Calculated properties

formula & space group & system & method & electronic density of states near the Fermi level (within about 0.2 eV) [states/eV per atom] \\
\hline
(0 1 0) ordered Hf$_{0.5}$Ti$_{0.5}$MoN$_2$ surface & C2/m & 4.3 Å slab & r²SCAN+rVV10 & 0.563 \\